DFT results

Compound & Symmetry & Case & Functional & Density of states within about 0.2 eV of the Fermi level [states/eV per atom] \\
\hline
RuCoNiSi$_{6}$ & I4mm & at p = 4.5 GPa & LAK & 0.300 \\